| Crystal | System | Method | Remark | Result |
|---|---|---|---|---|
| single silicon vacancy near the boundary between SiO₂ and (001) Si₀.₅Ge₀.₅ epitaxially strained to Si | 0.6 Å from interface 1 in a-SiO₂, coordinated by 1 Ge, 2 O and 1 Si | r2SCAN | one site in one model; its rebonding leaves an atom further out short of a bond; not converged with the cell's size; the same calculation in HSE06 missed its lab check | transition level above valence band of Si0.5Ge0.5 (-1/-2) 0.40 eV |
| a Si dangling bond (backed by two Si and one Ge) with N in place of the Si near the interface of HfO2/SiO2 on Si0.5Ge0.5(001) strained to Si | 0.6 Å into the Si0.5Ge0.5 from interface 1, the upper (001) face of Si0.5Ge0.5 against SiO2 | HSE06 | one site in one model; one charge is only metastable; this method missed its lab check | transition level above valence band of Si0.5Ge0.5 (-1/-2) 0.79 eV |
| N on Ge's site with added H near the interface of pseudomorphic Si0.5Ge0.5 on Si(001) | 3.1 Å deep in Si₀.₅Ge₀.₅, measured from interface 1 | HISS | one site in one model; the passivant doesn't stay bonded at the defect; the same calculation in HSE06 missed its lab check | transition level above valence band of Si0.5Ge0.5 (0/-1) 0.73 eV |